Simulation summary

compound; symmetry; system; method; remark; result
ceria (CeO2); No. 225; V_O, total magnetic moment 1 μB for q = +1 and 2 μB for q = 0; HSE06; such values missed their lab check; "effective phonon energy (charge +1, along the +1/0 configuration coordinate) 58 meV; relaxation energy (charge 0, from the geometry of charge +1) 0.65 eV; Huang Rhys factor (charge 0, from the geometry of charge +1) 12; effective phonon energy (charge 0, along the +1/0 configuration coordinate) 52 meV"
intermetallic Ru2Al3; No. 139; dissolved Fe, rich limits from the elemental reference phases or the onset of spontaneous vacancy formation, neglecting secondary compound phases; RPBE on r2SCAN geometries; "the same calculation in r2SCAN missed its lab check; this route is in doubt"; "equilibrium activation energy of diffusion by Ru vacancies, from its most stable site (Ru-rich) 6.01 eV; equilibrium activation energy of diffusion by Al vacancies, from its most stable site (Ru-rich) 2.43 eV; equilibrium activation energy of diffusion by Ru vacancies, from its most stable site (Al-rich) 3.42 eV; equilibrium activation energy of diffusion by Al vacancies, from its most stable site (Al-rich) 5.44 eV"
purple plague; No. 225; free-standing 0.21 nm thick (110) film, 1 monolayer; PBEsol + non-self-consistent spin-orbit coupling on rescaled r2SCAN geometries; -; density of states at the Fermi level 0.869 states/(eV atom)
In-Ga-Zn oxide (amorphous, 1:4:1 metal atomic ratio); -; "In atom (bonded to 5 O; 3.07 Å from the defect) at interstitial H (charge +1; as a hydroxyl; nearest metals Ga at 2.4 Å, Ga at 2.4 Å, Ga at 2.7 Å, In at 3.1 Å and Ga at 3.1 Å)"; r2SCAN; "such values missed their lab check, which had only other elements; a learned potential made the glass"; "quadrupole coupling C_Q of ¹¹⁵In 152 MHz; field-gradient asymmetry η 0.52"
In-Ga-Zn oxide (amorphous, 4:1:1 metal atomic ratio); -; "O atom (bonded to 3 In; 2.99 Å from the defect) at an O vacancy holding one H (charge +1; as H on metal; the missing O was bonded to 3 In; nearest metals In at 2.1 Å, In at 2.3 Å, In at 2.5 Å, In at 3.1 Å and In at 3.2 Å)"; HSE06 on r2SCAN geometries; "such values missed their lab check; a learned potential made the glass"; quadrupole coupling C_Q of ¹⁷O 4.51 MHz
a-In-Ga-O (cation ratio In:Ga = 1:2); -; "Ga atom (bonded to 4 O; 2.21 Å from the defect) at interstitial H (charge +1; as a hydroxyl; nearest metals Ga at 2.2 Å, Ga at 2.4 Å, Ga at 2.7 Å, Ga at 2.7 Å and Ga at 2.8 Å)"; r2SCAN; "not checked against measurements; a learned potential made the glass; includes a lasting rearrangement of the glass; without the cell's charged background, about 0.2 eV higher per unit of positive charge; with the core hole its sign may differ"; "initial-state Ga 1s binding-energy shift (relative to its element's mean in the defect-free film) 0.05 eV; initial-state Ga 1s binding-energy shift (relative to the same atom without the defect) -0.08 eV"
hydroxylated m-ZrO2(-111) slab with 4.5 bridge-bonded OH per nm² of surface; -; "O atom (bonded to H and O, and to Zr of the surface; donating an H bond to O) of intact adsorbed H2O2, adsorbate coverage of 0.75 per nm²"; PBEsol ΔSCF on r2SCAN+rVV10 geometries; "not checked against measurements; at best metastable, as a reacted form is lower; a bond of the surface opens; less sure, as electrons probably drifted into a level that the hole pulls down"; core-level O 1s binding-energy shift (relative to O bonded to H and O in gaseous H2O2) -2.93 eV
zircon-type hafnium silicate; -; Gd_Si; r2SCAN with HSE06 band edges + a polaron self-interaction correction; "a charge may not be stable; this method missed its lab check on levels"; "zero phonon line (electron capture at charge 0) 4.93 eV; relaxation energy (electron capture at charge 0) 1.45 eV; mean phonon energy (electron capture at charge 0) 85 meV; lower bound on the Huang Rhys factor (electron capture at charge 0) 17.1; classical barrier to nonradiative capture (electron capture at charge 0) 2.08 eV; emission width at 300 K (electron capture at charge 0) 0.86 eV"